First-principles data

compound  space group  functional  density of states within about 0.4 eV of the Fermi level [states/eV per atom]
WNbS₂Te₂  Cm  vdW-DF-cx  0.464